{"compound": "Al-terminated θ-CuAl₂(110)/Al₂-terminated θ-CuAl₂(110) interface with 11.5 × 10¹⁴ C atoms/cm²", "system": "bottom-up layer sequence, 0° between close-packed rows", "method": "DFT-r2SCAN", "remark": "an idealized interface; a lower structure may exist", "minimum C-Al distance [Å]": 1.98, "minimum C-Cu distance [Å]": 2.12}
{"compound": "AuAl2", "space_group": "Fm-3m", "system": "interstitial C, most stable site, C next to 4 Al and 1 Au", "method": "DFT-r2SCAN", "minimum C-Al distance [Å]": 2.05, "minimum C-Au distance [Å]": 2.09, "shortest distance from C to any Au site of the undistorted host lattice [Å]": 1.42}